- Sb2STe2, freestanding sheet: PBEsol (remark: doubtful) ionization energy 5.7 eV
- hexagonal CsCdBr3(10-10), 6.6 Å film: LDA ionization energy 5.9 eV